DFT results

transition-state theory on RPBE with r²SCAN+rVV10's prefactor run on a single Sn adatom at a B step (with a triangular microfacet) of Ag(111) (remark: the same calculation in r2SCAN+rVV10 missed its lab check on barriers; the adatom is metastable, as it's lower once it enters or rearranges the surface; the prefactor is assumed, and may be tenfold off; only a scale, as the barrier is under 3 kT) finished: rate per path of descending the step by exchange (25 °C) = 1.3e+12 s⁻¹, rate per path of descending the step by exchange (100 °C) = 1.3e+12 s⁻¹, rate per path of descending the step by exchange (250 °C) = 1.3e+12 s⁻¹, rate per path of descending the step by exchange (400 °C) = 1.3e+12 s⁻¹
transition-state theory on RPBE with r²SCAN+rVV10's prefactor run on a single Sb adatom at a close-packed step of Al(100) (remark: the same calculation in r2SCAN+rVV10 missed its lab check on barriers; the prefactor is assumed, and may be tenfold off) finished: rate per path of descending the step by exchange (25 °C) = 8.5e-06 s⁻¹, rate per path of descending the step by exchange (100 °C) = 0.026 s⁻¹, rate per path of descending the step by exchange (250 °C) = 240 s⁻¹, rate per path of descending the step by exchange (400 °C) = 39000 s⁻¹
transition-state theory on PBEsol run on isolated Sn adatom at the B-type step (triangular microfacet) on Rh(111) (remark: the same calculation in r2SCAN+rVV10 missed its lab check on barriers; the prefactor is assumed, and may be tenfold off) finished: rate per path of descending the step by exchange (25 °C) = 91 s⁻¹, rate per path of descending the step by exchange (100 °C) = 10000 s⁻¹, rate per path of descending the step by exchange (250 °C) = 2.3e+06 s⁻¹, rate per path of descending the step by exchange (400 °C) = 4.5e+07 s⁻¹